amorphous In-Zn-O with In:Zn = 2:1, O atom (of a hydroxyl; neighbours Zn at 1.96 Å (which has 4 O), Zn at 2.06 Å (4 O), In at 2.24 Å (5 O); H at 0.979 Å; 0.98 Å from the defect) at interstitial H (charge -1; as a hydroxyl; nearest metals Zn at 2.2 Å, In at 2.3 Å, In at 2.4 Å, In at 2.6 Å and Zn at 2.7 Å) / r2SCAN ΔSCF (remark: a learned potential made the glass; it may ionize in a larger cell; metals trap two of the electrons, and in HSE06 such forms are almost never as stable as charge +1; includes a lasting rearrangement of the glass; without the cell's charged background, about 0.2 eV higher per unit of positive charge) / core-level O 1s binding-energy shift (relative to its element's mean in the defect-free film): 1.69 eV
Si(001)-supported HfO<sub>2</sub>/SiO<sub>2</sub> containing La dopants, added O atom (bonded to 1 H at 0.96 Å and 1 Si at 1.63 Å with an angle of 123°; 0.9 Å into the amorphous SiO2 from the Si/SiO2 interface at the channel's lower face) at a Si dangling bond (backed by two Si and one O) with added OH (charge 0; 0.7 Å into the amorphous SiO2 from the Si/SiO2 interface at the channel's lower face) in a stack / PBEsol ΔSCF on HSE06 geometries (remark: atoms' shifts narrowly missed their lab check; one small model of the interface) / core-level O 1s binding-energy shift (relative to the mean line inside the amorphous SiO2 on the channel's upper face without the defect): -0.55 eV / initial-state part of the O 1s shift (relative to the mean line inside the amorphous SiO2 on the channel's upper face without the defect): -0.32 eV / final-state (screening) part of the O 1s shift (relative to the mean line inside the amorphous SiO2 on the channel's upper face without the defect): -0.23 eV
hydroxylated anatase TiO<sub>2</sub>(001) at a terminal OH coverage of 4.7 nm⁻², O atom (in CH3O3S; bonded to S) of the adsorbed product of the step OH* + MeSO3H → O3SMe* + H2O, surface coverage 0.78 nm⁻² / r2SCAN ΔSCF on r2SCAN+rVV10 geometries (remark: not checked against measurements; the real surface's full reconstruction is left out; the product may have lower forms) / core-level O 1s binding-energy shift (relative to O bonded to S in gaseous MeSO3H): -0.97 eV / initial-state part of the O 1s shift (relative to O bonded to S in gaseous MeSO3H): 0.43 eV / final-state (screening) part of the O 1s shift (relative to O bonded to S in gaseous MeSO3H): -1.40 eV
model 2 of the amorphous SiO<sub>2</sub>/amorphous InGaZnO<sub>4</sub> heterostructure, O atom (bonded to 1 H at 0.97 Å, 2 In at 2.14 to 2.20 Å and 1 Zn at 2.21 Å; bonded to the added H; 0.6 Å into the amorphous InGaZnO4 from the interface) at a Ga vacancy with added H (charge -2; 1.1 Å into the amorphous InGaZnO4 from the interface) in a stack / HSE06 ΔSCF (remark: atoms' shifts narrowly missed their lab check; one small model of the interface; includes a wider rearrangement of the stack; atoms move off their sites) / core-level O 1s binding-energy shift (relative to the same atom without the defect): 0.85 eV
amorphous In-Zn-O with In:Zn = 1:3, O atom (neighbours Zn at 1.89 Å (which has 4 O), In at 2.06 Å (4 O), In at 2.30 Å (6 O), Zn at 2.43 Å (5 O)), quenched structure 7, no defects / HSE06 ΔSCF on r2SCAN geometries (remark: not checked against measurements; a learned potential made the glass) / core-level O 1s binding-energy shift (relative to its element's mean in the defect-free film): -0.09 eV
a-HfO<sub>2</sub>/a-SiO<sub>2</sub> stack, added O atom (bonded to 4 Hf at 2.09 to 2.29 Å; 1.8 Å into the amorphous HfO2 from the interface) at interstitial O (charge 0; 1.8 Å into the amorphous HfO2 from the interface) in a stack / r2SCAN ΔSCF on HSE06 geometries (remark: atoms' shifts narrowly missed their lab check; one small model of the interface; includes a wider rearrangement of the stack; atoms move off their sites) / core-level O 1s binding-energy shift (relative to the mean line inside the amorphous HfO2 without the defect): 0.42 eV
beta-Ga2O3 in C2/m, Zn on Ga's site next to Zr on Ga's site, charge 0, on the Ga site with 6 O at 1.94 to 2.07 Å, atom: O with 1 Ga at 1.83 Å, 1 Zr at 1.97 Å and 1 Zn at 2.09 Å, 2.0 Å from the defect / r2SCAN ΔSCF (remark: such values missed their lab check) / core-level O 1s binding-energy shift (relative to the same site in the perfect crystal): -0.06 eV / core-level O 1s binding-energy shift (relative to the mean over O's sites in the perfect crystal): -0.28 eV / initial-state part of the O 1s shift (relative to the same site in the perfect crystal): 0.06 eV / final-state (screening) part of the O 1s shift (relative to the same site in the perfect crystal): -0.12 eV
SiO<sub>2</sub> on (1-100) 4H-SiC, O atom (bonded to 1 H at 0.96 Å and 1 Si at 1.64 Å with an angle of 114°; bonded to the added H; 1.7 Å into the amorphous SiO2 from the interface) at interstitial H (charge 0; spin moment 1 μB; 1.8 Å into the amorphous SiO2 from the interface) in a stack / r2SCAN ΔSCF on HSE06 geometries (remark: atoms' shifts narrowly missed their lab check; one small model of the interface; the mean of any spin-split line; its carriers may lie in a trap of the stack's own; the H stays a proton, with its electrons on the stack's own atoms) / core-level O 1s binding-energy shift (relative to the same atom without the defect): 0.19 eV
a-Al<sub>2</sub>O<sub>3</sub>/a-InGaZn<sub>4</sub>O<sub>7</sub> stack, O atom (bonded to 1 W at 1.81 Å and 1 Zn at 1.98 Å with an angle of 145°; bonded to the added W; 1.4 Å into the amorphous InGaZn4O7 from the interface) at W on Zn's site with added H (charge +5; 1.9 Å into the amorphous InGaZn4O7 from the interface) in a stack / r2SCAN ΔSCF on HSE06 geometries (remark: atoms' shifts narrowly missed their lab check; one small model of the interface; includes a wider rearrangement of the stack; an unsure alignment) / core-level O 1s binding-energy shift (relative to the same atom without the defect): 1.59 eV
bare Cu(111) slab, O atom (bonded to S) of intact adsorbed MeSO3H, surface coverage 1.14 nm⁻² / PBEsol ΔSCF on r2SCAN+rVV10 geometries (remark: not checked against measurements) / core-level O 1s binding-energy shift (relative to O bonded to S in gaseous MeSO3H, 1.43 Å from its heavy neighbour, after adding the adsorbate-free surface's work function): -1.44 eV
a-InGaZnO (In:Ga:Zn = 2:1:3), O atom (neighbours Zn at 1.92 Å (which has 4 O), Ga at 2.07 Å (5 O), Zn at 2.24 Å (5 O), In at 2.30 Å (5 O), In at 2.34 Å (5 O); 2.88 Å from the defect) at an O vacancy (charge +2; the missing O was bonded to 3 In and 1 Zn; nearest metals In at 2.3 Å, In at 2.3 Å, In at 2.4 Å, Zn at 2.8 Å and Zn at 3.3 Å) / r2SCAN ΔSCF (remark: not checked against measurements; a learned potential made the glass; without the cell's charged background, about 0.2 eV higher per unit of positive charge) / core-level O 1s binding-energy shift (relative to its element's mean in the defect-free film): 0.19 eV
amorphous In-Zn-O with In:Zn = 1:2, O atom (neighbours Zn at 1.87 Å (which has 4 O), Zn at 2.06 Å (4 O), In at 2.17 Å (6 O), Zn at 2.18 Å (4 O); 2.55 Å from the defect) at interstitial H (charge -1; as H on metal; nearest metals Zn at 1.6 Å, Zn at 1.7 Å, In at 2.8 Å, Zn at 2.8 Å and Zn at 3.3 Å) / HSE06 ΔSCF on r2SCAN geometries (remark: not checked against measurements; a learned potential made the glass; usually not the lowest form at this charge; without the cell's charged background, about 0.2 eV higher per unit of positive charge) / core-level O 1s binding-energy shift (relative to its element's mean in the defect-free film): -0.31 eV